First-principles data

GGA-PBE gives cubic rhenium(VI) oxide (remark: doubtful: the k-mesh, or the interpolation on it, may be too coarse) a density of states within about 0.4 eV of the Fermi level of 0.260 states/eV per atom.
optB86b-vdW gives the (100) surface of RhNiAs (space group P4/nmm) (12.4 Å film) a work function of 5.04 eV.
GGA-PBEsol predicts that the (10-10) surface of wurtzite AlN (space group P63mc) (8.1 Å film) has a mean distance to the nearest neighbour of 1.829 Å, a distance between the film's outermost nuclei of 6.231 Å and a shortest distance between two atoms of 1.775 Å.
r²SCAN predicts that a 2D form of HfSn3Se6S2 has an ionization potential of 6.39 eV.
GGA-PBEsol predicts that In_Si in B20 cobalt monosilicide (1 in 16) (remark: doubtful: it includes the strain energy of another functional's geometry) has a substitution energy of 2.69 eV.
LAK predicts that In4SbAs2P (space group #111) has a formation energy of -0.39 eV/atom.
GGA-PBE predicts that the (001) surface of Ti2Pd3 (space group Cmcm) (9.3 Å film) has a work function of 4.33 eV.
r2SCAN+rVV10 gives Sr substituting for Ca in Ca2BiNbO6 (space group Amm2) (1 in 8) (remark: doubtful: it includes the strain energy of another functional's geometry) a substitution energy of -0.06 eV.
r²SCAN predicts that NbAsP (100) (space group #12) (4.0 Å film) has a density of states within about 0.2 eV of the Fermi level of 0.538 states/eV per atom.
GGA-PBEsol gives the (110) surface of aluminium antimonide (AlSb) (space group #63) (12.5 Å film) a surface energy of 0.51 J/m2.
GGA-PBEsol predicts that CoPt2Cu (110) (space group #47) (4.3 Å film) has a surface energy of 1.96 J/m2.
r²SCAN predicts that the (10-10) surface of Cu2GaAlO4 (space group P-3m1) (7.6 Å film) (remark: doubtful: it includes the strain energy of another functional's geometry) has a surface energy of 1.02 J/m2.